Computed values

1. monoclinic HfO2 [P21/c], Mo on Hf's site, net spin 2 μB at charge 0 and 3 μB at charge -1: HISS (remark: the host also self-traps holes; such values missed their lab check) free-to-bound emission linewidth at 0 K (hole capture in charge state -1) 0.53 eV
2. diamond cubic Si, defect pair of tin at a substitutional site and an interstitial hydrogen atom, spin-polarized, total moment 0 μB at charge state +1 and 1 μB at charge state 0, not the lowest-energy structure but a metastable one at charge state 0: DFT-HSE06 (remark: one charge is never the lowest (negative U); such values missed their lab check) free-to-bound emission linewidth at 0 K (hole capture in charge state 0) 0.07 eV
3. 4H-SiC [P63mc], vacancy of Si, on the hexagonal site of Si, net spin 2 μB at charge 0 and 3 μB at charge -1, in a metastable form at charge 0: DFT-r2SCAN (remark: may be a broken-symmetry spin state; such values missed their lab check) full width at half maximum of the emission band at 0 K for electron capture at charge 0 0.31 eV, free-to-bound emission linewidth at 0 K (hole capture in charge state -1) 0.31 eV
4. beta-Si3N4 [P63/m], Ge on Si's site next to a vacancy of N, on the N site with 3 Si neighbours at a mean 1.74 Å, net spin 0 μB at charge +1 and 1 μB at charge 0, in a metastable form at charge 0: DFT-HSE06 (remark: such values missed their lab check) full width at half maximum of the emission band at 0 K for electron capture at charge +1 0.52 eV, free-to-bound emission linewidth at 0 K (hole capture in charge state 0) 0.52 eV